Simulation summary

| Crystal | Symmetry | Method | Result |
|---|---|---|---|
| C16H18O3 | P21 | r²SCAN+rVV10 | distance to the next valence band 0.00 eV |
| Ta5B2As | I4/mcm | r²SCAN | electrons per atom (filled shells, Ta 5d) 4.0; band centre from the Fermi level (filled shells, Ta 5d) -3.00 eV; electrons per atom (filled shells, B 2p) 2.6; band centre from the Fermi level (filled shells, B 2p) -4.01 eV; electrons per atom (filled shells, As 4s) 1.4; band centre from the Fermi level (filled shells, As 4s) -13.35 eV |
| K₂Zr(OH)₆ | R3̄, #148 | HSE | calculated band gap 7.09 eV |
| PtZn₇ | Fm3̄m, #225 | r²SCAN | nearest neighbours (Pt–Zn) 2.70 Å; nearest neighbours (Zn–Zn) 2.70 Å |
| Ti₂AuAl₃ | R3̄m, #166 | r²SCAN | energy of formation -0.49 eV per atom |
| Mg₆RhCu₂ | P3̄m1, #164 | r²SCAN | states at the Fermi level per eV per atom of its element (Rh 4d) 0.52; states at the Fermi level per eV per atom of its element (Cu 3d) 0.075 |
| Ca₄Ga₂Ge₅ | P2/m, #10 | r²SCAN | absorption of a small sphere in water (400 to 700 nm) 13 μm²/μm³; absorption of a small sphere in water (700 to 1350 nm) 8.6 μm²/μm³ |
| potassium hexafluorogallate | R3̄, #148 | r²SCAN | mean Bader charge (K) 0.90 e; mean Bader charge (Ga) 2.19 e; mean Bader charge (F) -0.81 e |
| AgCu₃Ni₄O₁₂ | Im3̄, #204 | r²SCAN+U | absorption of a small sphere in water (400 to 700 nm) 23 μm²/μm³; absorption of a small sphere in water (700 to 1350 nm) 11 μm²/μm³ |
| Tl₂VCl₅ | P4/mmm, #123 | HSE | calculated least direct gap 2.97 eV; calculated band gap with spin-orbit coupling 2.84 eV |
| ThAgSn | P6₃/mmc, #194 | r²SCAN | volume 25.4 Å³ per atom |
| HfTa₂Si | Cmcm, #63 | r²SCAN | absorption of a small sphere in water (400 to 700 nm) 14 μm²/μm³; absorption of a small sphere in water (700 to 1350 nm) 4.5 μm²/μm³ |
| Cs₂Ni₂PdS₄ | Fmmm, #69 | r²SCAN+rVV10 | mean Bader charge (Cs) 0.80 e; mean Bader charge (Ni) 0.50 e; mean Bader charge (Pd) 0.23 e; mean Bader charge (S) -0.71 e |
| Sc₂AlSi | Amm2, #38 | r²SCAN | mean Bader basin volume (Sc) 12.6 Å³; mean Bader basin volume (Al) 21.9 Å³; mean Bader basin volume (Si) 31.2 Å³ |
| RbAgCoCl₆ | C2, #5 | r²SCAN+U+rVV10 | hole mass (along a) 4.3 m_e; hole mass (along b) 4.4 m_e |
| titanium diantimonide | I4/mcm, #140 | r²SCAN | states at the Fermi level per eV per atom of its element (Ti 3d) 0.32; states at the Fermi level per eV per atom of its element (Sb 5s) 0.004; states at the Fermi level per eV per atom of its element (Sb 5p) 0.090 |
| ScZr₂TiBi₂ | I4mm, #107 | r²SCAN | nearest neighbours (Sc–Bi) 2.91 Å; nearest neighbours (Ti–Bi) 3.02 Å; nearest neighbours (Zr–Zr) 3.02 Å |
| Rb2U3WO12 | C2/m | r²SCAN+U | net moment 0.00 μB per atom |
| CaLaRhCu | Amm2, #38 | r²SCAN | unscreened plasma energy of free electrons 3.70 eV; least unscreened plasma energy over polarisations 3.59 eV; lowest plasmon 10.69 eV; plasmonic quality −ε1/ε2 at 633 nm 0.01; sunlight absorbed by an opaque piece 44 %; daylight through a 10 nm film 27 % |
| Fr3KCl4 | Cmmm | r²SCAN+rVV10 | hole mass (along a) 1.1 m_e; hole mass (along c) 1.1 m_e; hole mass (along b) 7.9 m_e |
| Y₂Ti₄Al₃N₃ | C2/c, #15 | r²SCAN | elastic constant (C44) 94.3 GPa; elastic constant (C55) 90.9 GPa; elastic constant (C66) 114 GPa; elastic constant (C15) 1.9 GPa; elastic constant (C25) 0.6 GPa; elastic constant (C35) 0.1 GPa |
| NaTlFeBr₅ | C2/c, #15 | HSE | calculated least direct gap 2.48 eV; calculated band gap with spin-orbit coupling 2.39 eV |
| RhIrCuGe | F-43m | r²SCAN | energy of formation -0.25 eV per atom |
| Zr₂Pt₂AlSb | I4̄2d, #122 | r²SCAN | mean Bader basin volume (Zr) 14.6 Å³; mean Bader basin volume (Pt) 30.4 Å³; mean Bader basin volume (Al) 9.5 Å³; mean Bader basin volume (Sb) 25.5 Å³ |
| Pd₈Ge₂Sb | C2/m, #12 | r²SCAN | field gradient Vzz (Ge) -2.95 ×10²¹ V/m²; field gradient's asymmetry (Ge) 0.56; quadrupole coupling size (Ge) 14.0 MHz; highest NQR line (Ge) 2.27 MHz; field gradient Vzz (Sb) -10.2 ×10²¹ V/m²; field gradient's asymmetry (Sb) 0.75 |
| CsLaSiSe4 | P21 | r²SCAN+rVV10 | electrons per atom (filled shells, Se 4p) 4.7; band centre from the valence band top (filled shells, Se 4p) -1.70 eV |
| UPu6O12 | R-3 | HSE | calculated band gap 0.00 eV |
| MgAu8Zn2 | C2/m | r²SCAN | mean Bader basin volume (Mg) 5.6 Å³; mean Bader basin volume (Au) 19.6 Å³; mean Bader basin volume (Zn) 11.2 Å³ |
| Ti₄C₂SbTe | P6̄m2, #187 | r²SCAN | electrons per atom (filled shells, Ti 3d) 2.9; band centre from the Fermi level (filled shells, Ti 3d) -2.59 eV; electrons per atom (filled shells, C 2p) 3.4; band centre from the Fermi level (filled shells, C 2p) -3.53 eV; electrons per atom (filled shells, Sb 5s) 1.6; band centre from the Fermi level (filled shells, Sb 5s) -9.98 eV |
| C26H24N2O6 | P-1 | r²SCAN+rVV10 | energy above hull 260 meV/atom; cohesive energy 5.04 eV/atom; density 1.47 g/cm³ |
| Ba2ErSbO6 | Fm-3m | r²SCAN | shear modulus 92.1 GPa; Young's modulus 229 GPa; Poisson ratio 0.24; density 7.41 g/cm³; hydrostatic bulk modulus 149 GPa; universal anisotropy index 0.09 |
| Fe₃AuO | Cmcm, #63 | r²SCAN | bulk modulus 161 GPa |